DFT results

1. AlGa5P2As4 in #146, P = 2 GPa: PBEsol+D3 harmonic average of the effective mass of holes over crystal directions 0.199 m₀
2. B2 CdCa in #221: r²SCAN density of states N(E) averaged over approximately EF ± 0.2 eV 0.595 states/eV per atom, Fermi velocity averaged over the Fermi surface 7.954 10⁵ m/s
3. In2FeS4 in #227: PBEsol density of states N(E) averaged over approximately EF ± 0.4 eV 0.380 states/eV per atom, spin polarization near EF -91.38 %, Voigt–Reuss–Hill shear modulus 32.77 GPa, Young's modulus (Voigt–Reuss–Hill average) 86.49 GPa, C11 113.5 GPa, C12 63.04 GPa
4. TiWO4 in #65: PET-OMAD-S (machine-learned potential) lowest zone-centre optic mode frequency (negative when imaginary) 22.50 cm^-1
5. SnK2Te3 in #64, -0.75% (010) biaxial strain: PBE+D3 strain energy per atom 0.450 meV per atom, mean in-plane stress σ∥ (positive = tensile) -0.264 GPa
6. VLiNBr in #187, P = 4 GPa: PBE+D3(BJ) average volume per atom 11.8 Å³/atom
7. Ga4TeSe2S in #160: PBE+D3(BJ) average volume per atom 24.8 Å³/atom
8. KLaZrTiO6 in I-4, +3% biaxial strain in the (001) plane: r²SCAN lattice strain Δd/d0 of the (001) planes -1.896 %